First-principles data

gas-phase dissociation GaMeI2⁻ → GaI2 + CH3⁻ by ωB97M-V//ωB97X-D3(BJ) (remark: not checked against measurements) -> fragmentation energy at 0 K 4.38 eV
the gas-phase dissociation PtF6⁺ → PtF5 + F⁺ by ωB97M-V//ωB97X-D3(BJ) (remark: not checked against measurements; far from the other functionals) -> fragmentation energy at 0 K 5.42 eV